First-principles data

amorphous In-Ga oxide (In:Ga = 1:5), Ga atom (bonded to 5 O; 3.67 Å from the defect) at interstitial H (charge -1; as a hydroxyl; nearest metals Ga at 2.4 Å, Ga at 2.6 Å, Ga at 2.7 Å, Ga at 2.7 Å and Ga at 2.8 Å) by HSE06 on r²SCAN geometries (remark: such values missed their lab check; a learned potential made the glass; metals trap two of the electrons, and in HSE06 such forms are almost never as stable as charge +1) -> ⁷¹Ga C_Q 11.7 MHz
amorphous mixed oxide of indium, gallium and zinc in the atomic proportions 1:4:1, Ga atom (bonded to 5 O; 3.76 Å from the defect) at an O vacancy (charge +2; the missing O was bonded to 2 Ga and 1 Zn; nearest metals Ga at 2.0 Å, Ga at 2.3 Å, Ga at 2.6 Å, Zn at 2.7 Å and In at 3.4 Å) by LAK on r²SCAN geometries (remark: such values missed their lab check; a learned potential made the glass; includes a lasting rearrangement of the glass) -> ⁷¹Ga C_Q 10.1 MHz